DFT results

According to r²SCAN, model 2 of the a-SiO2/a-InGaZnO4 interface with a nearby O vacancy and added H (3.4 Å from interface 2 on the amorphous InGaZnO4 side) (remark: one site in one model; includes a wider rearrangement of the stack; a lower structure may be missing; the passivant doesn't stay bonded at the defect; its depth differs with its charge; not checked against measurements) has a passivation reaction energy referenced to H2 molecules, with the Fermi level at mid-gap of amorphous InGaZnO4 (negative = exothermic) of -1.59 eV.